The reaction Ru(EtCp)2 → C14H17Ru* + H* (by C-H scission, on the surface's metal atoms; Ru(EtCp)2 = bis(ethylcyclopentadienyl)ruthenium) at a full inhibitor layer of (dimethylamino)dimethyl(octyl)silane (bound by SiMe2(nOct)(NMe2) → SiC12H28N* + ½ H2; 1.1 per nm²), less one molecule per cell, on clean (100) surface of TiN (cell footprint 1.78 nm²) was studied in rev-vdW-DF2//r2SCAN+rVV10 (remark: not checked against measurements; its electronic state is in doubt), where its ΔETS (vs. separated reactants) equals 0.52 eV, its activation energy from the adsorbed state equals 1.61 eV and its ETS(inhibited) − ETS(uninhibited), each at its best site equals 0.03 eV. Within rev-vdW-DF2//r2SCAN+rVV10, the reaction O-[C3H9Si]* + Ru(EtCp)2 → O-Ru(EtCp)* + [C3H9Si]EtCp (Ru(EtCp)2 = bis(ethylcyclopentadienyl)ruthenium) at a full inhibitor layer of (dimethylamino)trimethylsilane (bound by SiMe3(NMe2) + H* → SiC3H9* + C2H7N; 3.1 per nm²), less one molecule per cell, on hydroxylated monoclinic HfO2(-111), with 2.3 terminal OH and 2.3 bridging OH per nm² (1.31 nm² cell) (remark: not checked against measurements; from a constrained structure, not a true saddle; the reference layer relaxed to a lower form) is found to have a ΔETS (vs. separated reactants) of 3.92 eV and an activation energy from the adsorbed state of 4.35 eV.